We ran r2SCAN meta-GGA on ordered V-for-Mo substitution (1 per 16 Mo sites) in Mo in Im$\bar{3}$m (neutral Mo15V cell of symmetry Pm-3m) and found that its mean lattice constant a (of the host's cell) is 3.142 Å. We ran RPBE on an ordered alloy with Bi on 1 of 8 N sites in AlN in P63mc (wurtzite structure, neutral Al8N7Bi cell of symmetry P3m1) and found that its mean lattice constant a (of the host's cell) is 3.318 Å and its mean lattice constant c (of the host's cell) is 5.336 Å.